DFT results

CCSD(T)//ωB97X-D3(BJ) predicts that the gas-phase dissociative electron attachment e⁻ + SeH(OtBu) → SeH⁻ + OtBu (remark: not checked against measurements) has a thermochemical threshold energy at 0 K of 0.14 eV.
PBEsol on r²SCAN geometries predicts that vacancy-mediated copper diffusion in Ti₂AlC [P6₃/mmc, hexagonal] (on the Al sublattice, in a pair with one Al vacancy) (remark: not checked against measurements) has a solute-vacancy binding energy (positive if they attract) of 0.14 eV.
DFT-r2SCAN gives the vacancy-hydrogen pair (V_Cu–Hᵢ) in cuprite Cu₂O (q = 0) a Bader charge of O (one atom 1.2 Å from the defect's centre) of -1.22 e, a Bader charge of O (one atom 1.4 Å from the defect's centre) of -1.11 e, a Bader charge of Cu (mean over 3 atoms 2.6 Å from the defect's centre) of 0.55 e, a Bader charge of Cu (mean over 3 atoms 2.8 Å from the defect's centre) of 0.54 e, a Bader charge of Cu (mean over 6 atoms 3.1 Å from the defect's centre) of 0.56 e and a Bader charge of O (one atom 3.5 Å from the defect's centre) of -1.10 e.
PBE0-D3(BJ)//ωB97X-D3(BJ) gives dissociative electron attachment to gas-phase Re(OH)₃ forming OH⁻ and Re(OH)₂ (remark: not checked against measurements; includes a large, rough spin-orbit shift; a ground state's spin is unsure) a thermochemical threshold energy at 0 K of 2.53 eV.
transition-state theory on HSE06-D3(BJ)//r²SCAN+rVV10 gives CF3C2H4SH adsorbed on non-crystalline Si₃N₄ with 4.3 surface NH₂ and 4.3 surface NH per square nanometer (1.16 nm² periodic slab, gas held at 10 Pa) (remark: not checked against measurements; one patch of a glass that a learned potential made; the slab has a lower form) a log10 of the equilibrium fractional coverage by the intact molecule, ignoring reactions (250 °C) of -5.9.
r²SCAN+rVV10 predicts that a free-standing Hf₀.₅Zr₀.₅O₂ slab (parent phase: monoclinic P21/c, orientation: (110), cation layers: 8) (alternating Hf and Zr planes, 2 O per surface per 38 Å² cell replaced by 2 F each) (remark: not checked against measurements) has a mean bond length in cation layer 1 (counted from the face with the higher vacuum level) of 2.054 Å, a mean bond length in cation layer 2 (counted from the face with the higher vacuum level) of 2.124 Å, a mean bond length in cation layer 3 (counted from the face with the higher vacuum level) of 2.137 Å, a mean bond length in cation layer 4 (counted from the face with the higher vacuum level) of 2.135 Å, a mean bond length in cation layer 5 (counted from the face with the higher vacuum level) of 2.136 Å and a mean bond length in cation layer 6 (counted from the face with the higher vacuum level) of 2.137 Å.
DFT-r2SCAN predicts that Si on Hf's site next to interstitial Cu in monoclinic HfO2 [P21/c] (charge -1, C1 symmetry) has a mean distance from Si to 3 O neighbours (for the defect's Si) of 1.698 Å and a net spin moment of 0 μB.
RPBE on rescaled r²SCAN geometries predicts that a freestanding (111) thin film (t = 0.5 nm) of TiSi₂ [Fddd, orthorhombic] (slab of 8 atomic planes with two silicon-terminated surfaces, each cut 0.28 Å above the next silicon plane, indexed with a shortest and c longest) (remark: partly reconstructed from the ideal cut) has a density of states at the Fermi level of 0.481 states/(eV atom).